DFT results

amorphous Si3N4 surface with 4.3 NH2 nm⁻² and 4.3 NH nm⁻², reaction C5HF6O2* + H2O → Hhfac + OH* at a full inhibitor layer of hexafluoroacetylacetone (enol) (bound by Hhfac + NH2* → C5HO2F6* + NH3; 1.7 per nm²), 1.16 nm² supercell; r²SCAN+rVV10 (remark: one patch of a glass that a learned potential made; the slab has a lower form); atoms-in-molecules (AIM) charge of the reacting Si atom at the transition state 3.20 e; atoms-in-molecules (AIM) charge of the reacting H atom at the transition state 0.65 e
the gas-phase dissociation Ga(MeCp)Me → GaMe + MeCp; B2GP-PLYP-D3(BJ)//ωB97X-D3(BJ) (remark: not checked against measurements); BDE(0 K) 1.28 eV
HfAl2O5 (amorphous), one H2O molecule; r²SCAN+rVV10 (remark: not checked against measurements; a learned potential made the glass; for the intact gas, which may also react with the glass; may be too low, as a cell with no path isn't counted; in some cells counted from a lower form of the glass, or the gas reacts beyond the saddle); migration barrier from the lowest-energy site to the highest saddle point on the most favorable path through the glass, median across 2 simulation cells 2.56 eV; zero-point-corrected migration barrier (maximum along the most favorable pathway through the glass, referenced to the deepest site, median of 2 simulation cells) 2.58 eV
pair of neutral Ga and Au atoms in vacuum, lowest electronic state found, classical scattering, repulsive part of the potential, vs. center-of-mass energy; scalar-relativistic Hartree-Fock (remark: not checked against measurements); transport cross section at 100 eV 4.76 Å²; transport cross section at 300 eV 3.08 Å²; transport cross section at 1000 eV 1.72 Å²; transport cross section at 3000 eV 0.962 Å²
OH-terminated amorphous TiO2 (4.1 OH nm⁻²), reaction O-H* + MoCl5 → O-MoCl4* + HCl at a full inhibitor layer of trimethoxy(propyl)silane (bound by Si(nPr)(OMe)3 + H* → SiC5H13O2* + CH4O; 2.0 per nm²), less one molecule per cell,, 1.46 nm² supercell; optB88-vdW//r²SCAN+rVV10 (remark: not checked against measurements; one patch of a glass that a learned potential made); TS energy relative to separated reactants -0.44 eV; ΔE‡ (from the adsorbed state) 1.11 eV; change in transition-state energy due to the inhibitor (inhibited − uninhibited, most favorable site on each) 0.46 eV; energy of the adsorbed products relative to the separated reactants -1.19 eV; reaction energy to the fully separated products, referenced to the separated reactants -0.78 eV
Cu(100) (clean surface), ordered monolayer of the phosphonic acid C11H25O3P (R-PO(OH)2 → RPO3H* + ½ H2, R = undecyl), surface density 4.51 molecules per nm², 2 in each cell; optB88-vdW on rev-vdW-DF2 geometries (remark: this kind of calculation missed its lab check; such changes were mostly too negative; noisy by about 0.05 eV); WF shift vs. uncoated substrate -0.83 eV
TiN(100) (clean surface), reaction BuCHCH2 → C6H11* + H* (by C-H scission, on the surface's metal atoms; BuCHCH2 = 1-hexene), supercell area 1.16 nm², p_gas = 10 Pa; transition-state theory on rev-vdW-DF2//r²SCAN+rVV10 (remark: this method missed its lab check on sticking probabilities); log10 k_r (reverse reaction, k_r in s⁻¹) at 250 °C 5.7; log10 of the reaction probability per surface collision at 250 °C -10.5
4H-silicon carbide, Si-H pair (Si_C–H_i), 4H polytype, charge +1, on the C site with 4 Si at 1.89 Å, atom: C with 4 Si at 1.85 to 1.90 Å, 3.1 Å from the defect; r²SCAN ΔSCF (remark: such values missed their lab check); ΔE_B(C 1s) relative to the same site in the perfect lattice 0.42 eV; C 1s core-level binding energy shift relative to the average over C sites in the perfect crystal 0.44 eV; C 1s BE shift due to initial-state effects, relative to the same lattice site in the pristine bulk 0.52 eV; final-state contribution to the C 1s core-level shift relative to the same site in the perfect crystal -0.10 eV
an isolated pair of neutral Zr and Nb atoms, lowest electronic state found, relative to the separate atoms; scalar-relativistic PBE0 (remark: not checked against measurements); energy relative to the separated atoms at R = 0.7 Å 803.9 eV; energy relative to the separated atoms at R = 0.8 Å 497.3 eV; energy relative to the separated atoms at R = 0.9 Å 307.2 eV; energy relative to the separated atoms at R = 1 Å 189.8 eV; energy relative to the separated atoms at R = 1.1 Å 116.7 eV; energy relative to the separated atoms at R = 1.2 Å 71.43 eV
(2×1) oxygen-covered Mo(110) surface at half-monolayer coverage in threefold sites, reaction WF6 → WF5* + F* (dissociative adsorption), 1.12 nm² surface cell; RPBE//r²SCAN+rVV10 (remark: not checked against measurements); adsorption energy of the reactant before it reacts (negative values mean binding) 0.94 eV; reaction energy relative to the separated reactants, product at the best site found 0.68 eV
Al2O3, recoiling Al atom, corundum structure, bonded to 6 O, 190-atom cell at 0 K, kicked along [1 -0.81 -0.19 -0.49], 39° from pointing at a bonded neighbour, on a line that passes 0.7 Å from the Al atom 3.1 Å ahead, one trajectory after a recoil of 56.3 eV; r²SCAN molecular dynamics; E_pot(t = 36.41 fs) − E_pot(perfect crystal) 29.91 eV; E_pot(t = 55.72 fs) − E_pot(perfect crystal) 34.83 eV; E_pot(t = 80.71 fs) − E_pot(perfect crystal) 33.04 eV; E_pot(t = 121.38 fs) − E_pot(perfect crystal) 25.55 eV; E_pot(t = 182.13 fs) − E_pot(perfect crystal) 24.10 eV; E_pot(t = 273.12 fs) − E_pot(perfect crystal) 19.80 eV
RhAl (rhodium aluminide) in #221, freestanding nanowire (growth direction [100], diameter 0.95 nm), wire stoichiometry Al8Rh8, 16 atoms in the 1D unit cell; r2SCAN meta-GGA; bond deficit of the ideal cut normalised to the bulk bond count (r_cut = 3.09 Å) 27 %; ratio of undercoordinated to total atoms N_uc/N_tot for the ideal bulk truncation 75 %
bare m-ZrO2(-111) surface, O atom (in HO2; bonded to O, and to 2 Zr of the surface) of reacted H2O2 (split into HO2 (on Zr) and H (on O)), coverage = 0.75/nm2; r²SCAN ΔSCF on r²SCAN+rVV10 geometries (remark: its lab check passed, but had no case like this; other products may be lower); O 1s XPS shift due to initial-state effects, measured from the substrate's own peak 1.40 eV
wurtzite AlN with Zn on 8.33% of the cation sites and O on 8.33% of the anion sites, stress-free, one quasi-random Al44Zn4N44O4 cell; HSE06 hybrid DFT; clamped static relative permittivity perpendicular to the c axis 7.88; ε_33^S (static) 9.28
MgO (magnesia) in #225, Ge interstitial migration, path: the lowest for long-range travel within one plane, charge 0; DFT (PBEsol) (remark: not checked against measurements); ΔP_min, lowest principal value of the transition-state elastic dipole tensor less the orientational average of the ground-state one (P > 0 for expansion) -13.9 eV; ΔP_2 (ΔP_1 ≤ ΔP_2 ≤ ΔP_3), principal values of the saddle-point elastic dipole minus the orientation-averaged ground-state dipole, positive = expansive 2.9 eV; largest principal value of the saddle-point elastic dipole tensor relative to the orientationally averaged ground-state dipole tensor (positive for lattice expansion) 14.8 eV
H-free amorphous silicon oxycarbide with 9 at.% C (Si42C10O64 model), reaction Si-C + H2O → Si-OH + H-C of one molecule with one Si-C bond, at one 1.89 Å bond picked as typical, with the attacked Si bonded to 3 O and 1 C, and the leaving C to 4 Si at angles of 107°, 114° and 117° to the bond, before the molecule comes; r²SCAN+rVV10 (remark: the glass is a bond-switching model); QTAIM charge of the attacked Si center 3.14 e; leaving C Bader charge -2.74 e
BuSH adsorbed on bare Co(0001), coverage 1.19 per nm², reacted: split into C4H9S (on Co) and H (on Co), 1 S-H bond opened; rev-vdW-DF2 (remark: the same calculation in r2SCAN+rVV10 missed its lab check; other products may be lower); E_ads for reactive adsorption from the gas phase (negative if exothermic) -2.46 eV
one W atom on free-standing monolayer 1H-MoS2 with one S vacancy in the upper face, at 4% biaxial tension; HSE06+rVV10 on r²SCAN+rVV10 geometries (remark: the same calculation in r2SCAN+rVV10 missed its lab check); binding energy at the most stable site, relative to the free atom (positive = bound) 6.17 eV; energy at the penetration transition state, referenced to the free atom -4.04 eV; energy relative to an adatom on the pristine sheet at its deepest site -1.05 eV; saddle-point energy for permeation through the sheet, relative to an adatom on the pristine sheet 1.08 eV
IrSn4 in Ccce, r2SCAN structure, axes c < a < b; PBEsol + Boltzmann transport with a constant mean free path (remark: the same calculation in r2SCAN missed its lab check); ordinary Hall effect (OHE) coefficient in a weak a-axis magnetic field at 295 K (negative for electrons) 4.59 ×10⁻¹⁰ m³/C; initial slope dρ_H/dB of the ordinary Hall resistivity for B ∥ b at 295 K (negative if electron-like) 5.71 ×10⁻¹⁰ m³/C; ordinary part of the weak-field Hall coefficient at 295 K for H//c (R_H < 0 if electron-like) 3.82 ×10⁻¹⁰ m³/C; directionally averaged low-field Hall coefficient R_0 at T = 295 K 4.71 ×10⁻¹⁰ m³/C
amorphous GaZnO_x (Ga/Zn = 1/2), O atom (neighbours Zn at 1.92 Å (which has 4 O), Zn at 1.99 Å (3 O), Zn at 1.99 Å (5 O), Zn at 2.04 Å (4 O); 2.59 Å from the defect) at interstitial H (charge -1; as H on metal; nearest metals Zn at 1.7 Å, Zn at 1.7 Å, Zn at 2.6 Å, Ga at 2.6 Å and Zn at 3.4 Å); r2SCAN meta-GGA (remark: not checked against measurements; a learned potential made the glass; usually not the lowest form at this charge; without the cell's charged background, about 0.2 eV higher per unit of positive charge; with the core hole its sign may differ); initial-state contribution to the O 1s binding energy shift from the average over O atoms in the defect-free film -0.54 eV; O 1s binding energy shift without final-state effects, relative to the same atom in the absence of the defect -0.63 eV
diamond cubic silicon, Ni on a lattice site, charge +1, spin 1/2, about C3v symmetry, nucleus: Si with 1 Ni at 2.28 Å and 3 Si at 2.36 Å, 2.28 Å from the atom with the most spin; DD-PBE0 on HSE06 geometries (remark: sensitive to the k-mesh); N↑ − N↓ in the atom's Voronoi cell 0.201 electrons
the reaction Al(N(CH3)2)3Cl* → Al(N(CH3)2)3* + Cl* on Al-terminated Al3Ti(110); harmonic transition-state theory on optB88-vdW//rev-vdW-DF2 (remark: the same calculation in rev-vdW-DF2 missed its lab check on barriers); decadic logarithm of the forward rate coefficient in s⁻¹ at 200 °C 5.4; decadic logarithm of the forward rate coefficient in s⁻¹ at 300 °C 6.9; decadic logarithm of the forward rate coefficient in s⁻¹ at 400 °C 8.0; log₁₀(k_−1/s⁻¹), reverse step, per site with θ = 1 for each reacting adsorbate, T = 300 °C 4.7
TiSi2 (titanium disilicide) in #70, unsupported 1.7-nm-thick nanosheet with (001) faces, made, thickness of 8 atomic layers, lattice parameters ordered a < b < c; RPBE on rescaled r²SCAN geometries (remark: not checked against measurements); E − E_bulk per atom at 0 K 0.182 eV/atom; excess energy per unit nominal surface area at 0 K 1.74 J m⁻²
perovskite-type SrTiO3 in which yttrium replaces 6 of the strontium atoms and aluminum replaces 6 of the titanium atoms in 8 formula units, one quasi-random cell, stress-free, space group Pm, pseudocubic axes a ≤ b ≤ c, single domain at 0 K and fixed strain; r²SCAN+rVV10 with PBEsol's Born charges and ε∞ (remark: not checked against measurements; omits the quantum motion that keeps real SrTiO3 non-polar); dielectric constant along a between fields of ±1 MV/cm 26.0; a-axis polarisation induced by a field of 1 MV/cm 2.21 μC/cm²; energy storage density at 1 MV/cm along the a axis 1.11 J/cm³